Calculated properties

## ScHfSi (P63/mmc), neutral Sc vacancy, 36-atom cell, from the pure elements
PET-OMAD-S (machine-learned potential) results
defect formation energy: 2.16 eV

## ScAl3N4 (Pm-3m, #221), neutral vacancy on the N sublattice (next to 4 Al and 2 Sc), 32-atom cell, from the pure elements
PBE results
defect formation energy: 4.03 eV

## Mg2GaAl3O8 (Cm), neutral O vacancy (site 2 of 8), 28-atom cell, from the pure elements
MACE-MPA-0 (machine-learned potential) results
defect formation energy: 4.78 eV

## NbSiC2 (R3m, #160), neutral vacancy on the Nb sublattice, 28-atom cell, from the pure elements
PBE results
defect formation energy: 3.26 eV